DFT results

Q: What does r²SCAN+rVV10 give for one H2 molecule in amorphous SnO2 (at one cell's lowest site, centred 2.32 Å from the nearest atom of the undisturbed glass, closest contact H to O 2.01 Å, at rest) (remark: a learned potential made the glass; for the intact gas, which may also react with the glass)?
A: The atoms-in-molecules (AIM) net molecular charge is 0.00 e, the bond length r of the molecule is 0.754 Å, the maximum host-atom displacement is 0.09 Å and the glass deformation energy E<sub>def</sub> is 0.05 eV.

Task: estimate the r²SCAN+rVV10 result for one N2 molecule in amorphous GeSe2 (at one cell's lowest site, centred 3.28 Å from the nearest atom of the undisturbed glass, closest contact N to Se 3.33 Å, at rest) (remark: a learned potential made the glass).
Answer: atoms-in-molecules (AIM) net molecular charge -0.06 e, bond length r of the molecule 1.113 Å, maximum host-atom displacement 0.19 Å and glass deformation energy E<sub>def</sub> 0.03 eV

Q: What does r²SCAN+rVV10 give for one NO molecule in OH-containing amorphous SiO<sub>2</sub> (OH/Si molar ratio 1/6, cell composition Si<sub>36</sub>O<sub>75</sub>H<sub>6</sub>) (at the transition state in the bottleneck of one simulation cell, centered 2.35 Å from the nearest atom of the unperturbed glass, shortest contact N···O 2.58 Å) (remark: the glass is a bond-switching model; the search can miss sites where the gas takes an electron or reacts)?
A: The atoms-in-molecules (AIM) net molecular charge is -0.03 e, the fraction of the gas-phase spin moment remaining localized on the molecule is 0.97, the bond length r of the molecule is 1.167 Å, the maximum host-atom displacement is 0.28 Å and the glass deformation energy E<sub>def</sub> is 0.11 eV.

Q: What does r²SCAN+rVV10 give for one H2O molecule in vitreous In<sub>2</sub>O<sub>3</sub> (at rest in the lowest-energy site of one cell, centered 1.82 Å from the nearest atom of the pristine glass, shortest contact H–O 1.30 Å) (remark: a learned potential made the glass; for the intact gas, which may also react with the glass; a lower site may be missing)?
A: The atoms-in-molecules (AIM) net molecular charge is -0.04 e, the length of the molecule's longest bond is 1.100 Å, the maximum host-atom displacement is 0.57 Å and the glass deformation energy E<sub>def</sub> is 1.31 eV.